Formula	Space group	Method	Result
TiCo$_{3}$	I4/mmm	PBEsol	net magnetization 0.72 Bohr magnetons per atom
ZrSSe	C2/m	r2SCAN+D3(BJ)	formation energy from the elements -1.73 eV/atom